Calculated properties

Compound  Space group  System  Theory  Formation energy [eV/atom]
triclinic WSn₃O₆  P1̄  NSP calculation  r2SCAN  -1.6
Sn3SiO8  Immm  -  r2SCAN  -2.0
orthorhombic Mo₃W  Ibam  -  r2SCAN  0.4
rhombohedral LaCa₂N₂  R3̄m  -  r2SCAN  -1.1